Simulation summary

transition-state theory on rev-vdW-DF2//r²SCAN+rVV10 run on SiOCH, modeled as methylated amorphous SiO₂ with 2.8 Si-CH₃ and 1.4 OH per nm², trimethoxy(propyl)silane adsorbed, 1.45 nm² cell, gas at 10 Pa (remark: not checked against measurements; one patch of a glass that a learned potential made; the slab may have a lower form) finished: log10 of the equilibrium fractional coverage by the intact molecule, ignoring reactions (250 °C) = -7.4